First-principles data

HSE06 hybrid DFT predicts that a Bi5Se8(001) slab (space group No. 216) (17.9 Å film) (remark: doubtful: it includes the strain energy of another functional's geometry) has a surface energy σ of 0.11 J/m2. r2SCAN+D3(BJ)+SOC predicts that a Sc3Ir2Cu(110) slab (space group No. 123) (8.9 Å film) (remark: doubtful: it includes the strain energy of another functional's geometry) has a surface energy σ of 2.07 J/m2.